Calculated properties

Q: What does HSE06 on r2SCAN geometries give for an O atom (bonded to 1 In and 2 Ga; 2.94 Å from the defect) at an O vacancy holding one H (charge +1; as H on metal; the missing O was bonded to 2 Ga and 1 Zn; nearest metals Ga at 1.7 Å, Ga at 1.8 Å, Zn at 3.4 Å, Ga at 3.9 Å and In at 3.9 Å) in amorphous InGaZnO₄ with a low mass density of 5.24 g cm⁻³ (remark: such values missed their lab check; a learned potential made the glass)?
A: The nuclear quadrupole coupling constant C_Q of ¹⁷O is 5.11 MHz.